formula & space group & experiment & theory & result \\
\hline
monoclinic RaFe$_2$Se$_3$ & #6 & - & r2SCAN+rVV10 & conduction-band density-of-states effective mass 7.2 m_e; conduction band effective density of states N$_c$ at 300 K 4.8e+20 cm^-3; E(next same-spin CB) − E(lowest CB) 0.00 eV; valence-band hole effective mass 2.9 m_e; hole density-of-states effective mass 5.1 m_e; valence-band effective DOS at 300 K 2.9e+20 cm^-3 \\
altaite (lead telluride) & - & hole mass 0.2 m_e (rock salt) & HSE06 with spin–orbit coupling & conduction-band density-of-states effective mass 0.15 m_e; conduction band effective density of states N$_c$ at 300 K 1.4e+18 cm^-3; valence-band hole effective mass 0.069 m_e; hole density-of-states effective mass 0.20 m_e; valence-band effective DOS at 300 K 2.3e+18 cm^-3 \\
triclinic C$_{11}$H$_{12}$N$_2$O$_4$S & #2 & - & r2SCAN+rVV10 & conduction-band density-of-states effective mass 2.9 m_e; conduction band effective density of states N$_c$ at 300 K 1.2e+20 cm^-3; energy separation between the two lowest conduction bands 0.45 eV; valence-band hole effective mass 9.2 m_e; hole density-of-states effective mass 7.1 m_e; valence-band effective DOS at 300 K 4.7e+20 cm^-3 \\
monoclinic Cs$_2$Mn(AsO$_4$)(CO$_3$) & #11 & - & r2SCAN+U & conduction-band density-of-states effective mass 12 m_e; conduction band effective density of states N$_c$ at 300 K 1.1e+21 cm^-3; E(next same-spin CB) − E(lowest CB) 0.00 eV; valence-band hole effective mass 11 m_e; hole density-of-states effective mass 14 m_e; valence-band effective DOS at 300 K 1.3e+21 cm^-3 \\
triclinic C$_{32}$H$_{22}$O$_2$ & #2 & - & r2SCAN+rVV10 & conduction-band density-of-states effective mass 2.5 m_e; conduction band effective density of states N$_c$ at 300 K 9.8e+19 cm^-3; energy separation between the two lowest conduction bands 0.03 eV; valence-band hole effective mass 11 m_e; hole density-of-states effective mass 6.5 m_e; valence-band effective DOS at 300 K 4.1e+20 cm^-3 \\
rhombohedral Ca$_2$BN$_2$Cl & #166 & - & r²SCAN & conduction-band density-of-states effective mass 0.46 m_e; conduction band effective density of states N$_c$ at 300 K 7.9e+18 cm^-3; energy separation between the two lowest conduction bands 1.36 eV; valence-band hole effective mass 6.3 m_e; hole density-of-states effective mass 15 m_e; valence-band effective DOS at 300 K 1.4e+21 cm^-3 \\
tetragonal Rb$_3$MgBr$_5$ & #140 & - & r2SCAN+rVV10 & conduction-band density-of-states effective mass 0.35 m_e; conduction band effective density of states N$_c$ at 300 K 5.2e+18 cm^-3; energy separation between the two lowest conduction bands 1.73 eV; valence-band hole effective mass 3.4 m_e; hole density-of-states effective mass 2.9 m_e; valence-band effective DOS at 300 K 1.2e+20 cm^-3 \\
monoclinic KSbBr$_4$ & #15 & - & r2SCAN+rVV10 & conduction-band density-of-states effective mass 6.2 m_e; conduction band effective density of states N$_c$ at 300 K 3.9e+20 cm^-3; energy separation between the two lowest conduction bands 0.00 eV; valence-band hole effective mass 3.0 m_e; hole density-of-states effective mass 5.1 m_e; valence-band effective DOS at 300 K 2.9e+20 cm^-3 \\
monoclinic Na$_3$Nd$_2$PmTe$_6$ & #12 & - & r2SCAN+rVV10 & conduction-band density-of-states effective mass 1.1 m_e; conduction band effective density of states N$_c$ at 300 K 3e+19 cm^-3; energy separation between the two lowest conduction bands 0.29 eV; valence-band hole effective mass 0.64 m_e; hole density-of-states effective mass 1.2 m_e; valence-band effective DOS at 300 K 3.2e+19 cm^-3 \\
tetragonal LiBaAgSiS$_4$ & #82 & - & r²SCAN & conduction-band density-of-states effective mass 0.48 m_e; conduction band effective density of states N$_c$ at 300 K 8.5e+18 cm^-3; energy separation between the two lowest conduction bands 1.34 eV; valence-band hole effective mass 0.87 m_e; hole density-of-states effective mass 0.83 m_e; valence-band effective DOS at 300 K 1.9e+19 cm^-3 \\
CH6N2 & P21/c & - & r2SCAN+rVV10 & conduction-band density-of-states effective mass 1.9 m_e; conduction band effective density of states N$_c$ at 300 K 6.5e+19 cm^-3; energy separation between the two lowest conduction bands 0.61 eV; valence-band hole effective mass 2.7 m_e; hole density-of-states effective mass 5.4 m_e; valence-band effective DOS at 300 K 3.1e+20 cm^-3 \\
CsRbK2H4 & I4/mmm & - & r2SCAN+rVV10 & conduction-band density-of-states effective mass 0.87 m_e; conduction band effective density of states N$_c$ at 300 K 2e+19 cm^-3; energy separation between the two lowest conduction bands 0.59 eV; valence-band hole effective mass 0.99 m_e; hole density-of-states effective mass 1.6 m_e; valence-band effective DOS at 300 K 4.9e+19 cm^-3 \\
antifluorite dicalcium stannide & - & - & r²SCAN & conduction-band density-of-states effective mass 0.93 m_e; conduction band effective density of states N$_c$ at 300 K 2.2e+19 cm^-3; energy separation between the two lowest conduction bands 1.06 eV; valence-band hole effective mass 3.0 m_e; hole density-of-states effective mass 23 m_e; valence-band effective DOS at 300 K 2.8e+21 cm^-3 \\
CaNiSi4O10 & P2 & - & r2SCAN+U & conduction-band density-of-states effective mass 16 m_e; conduction band effective density of states N$_c$ at 300 K 1.5e+21 cm^-3; E(next same-spin CB) − E(lowest CB) 0.00 eV; separation between E$_c$↑ and E$_c$↓ 1.48 eV; valence-band hole effective mass 13 m_e; hole density-of-states effective mass 7.3 m_e \\
RbAtCl4 & I4/mcm & - & r2SCAN+rVV10 & conduction-band density-of-states effective mass 1.3 m_e; conduction band effective density of states N$_c$ at 300 K 3.8e+19 cm^-3; energy separation between the two lowest conduction bands 0.09 eV; valence-band hole effective mass 33 m_e; hole density-of-states effective mass 24 m_e; valence-band effective DOS at 300 K 3e+21 cm^-3 \\
CoMn4O8 & R-3m & - & r2SCAN+U & conduction-band density-of-states effective mass 2.1 m_e; conduction band effective density of states N$_c$ at 300 K 7.9e+19 cm^-3; E(next same-spin CB) − E(lowest CB) 0.13 eV; separation between E$_c$↑ and E$_c$↓ 0.51 eV; valence-band hole effective mass 1.8 m_e; hole density-of-states effective mass 2.9 m_e \\